hexagonal lanthanum(III) oxide (space group P-3m1), Si_La center, net spin 0 μB at charge +1 and 1 μB at charge 0 / DFT-HSE06 (remark: one charge is never the lowest (negative U); depends on the cell's size) / mass-weighted lattice relaxation ΔQ between the +1 and 0 charge states: 3.24 amu^½ Å / maximum ionic displacement between the +1 and 0 charge states: 0.17 angstrom
zincblende gallium(III) arsenide, (As_Ga–V_Ga) defect complex, net spin 0 μB at charge -1 and 1 μB at charge -2 / HISS / mass-weighted lattice relaxation ΔQ between the -1 and -2 charge states: 2.21 amu^½ Å / maximum ionic displacement between the -1 and -2 charge states: 0.11 angstrom